Simulation summary

Sn2Ge5Si (P3m1, trigonal), [0001] axis strained uniaxially by -1.5%
functional: r2SCAN
energy relative to the unstrained cell: 2.455 meV/atom
uniaxial stress, positive in tension: -1.939 GPa

Sc4TiO8 (C2/m), +0.75% biaxial strain in the (010) plane
functional: r2SCAN
energy relative to the unstrained cell: 1.128 meV/atom
mean in-plane stress, positive in tension: 1.977 GPa

BSiPN4 (R3, rhombohedral), (10-10) biaxial strain, ε = +4.5%
functional: PBEsol
energy relative to the unstrained cell: 64.26 meV/atom
mean in-plane stress, positive in tension: 18.34 GPa

wurtzite BeSe, +3% (11-20) biaxial strain, out-of-plane dimension fixed
functional: GFN1-xTB (tight binding)
energy relative to the unstrained cell: 20.45 meV/atom
mean in-plane stress, positive in tension: 6.000 GPa

AlBPSb (P3m1), +2% biaxial strain in the (0001) plane
functional: PBEsol
energy relative to the unstrained cell: 10.10 meV/atom
mean in-plane stress, positive in tension: 4.071 GPa

MgGeN2 (R3m, rhombohedral), [0001] axis strained uniaxially by +1%
functional: AM05
energy relative to the unstrained cell: 1.106 meV/atom
uniaxial stress, positive in tension: 2.678 GPa

Ba2BiNbO6 (R-3, rhombohedral), (0001) biaxial strain, ε = +2%
functional: MS1
energy relative to the unstrained cell: 8.231 meV/atom
mean in-plane stress, positive in tension: 4.367 GPa

BeCdSe2 (P-4m2, tetragonal), (001) biaxial strain, ε = +0.5%
functional: r2SCAN+D3(BJ)
energy relative to the unstrained cell: 0.252 meV/atom
mean in-plane stress, positive in tension: 0.399 GPa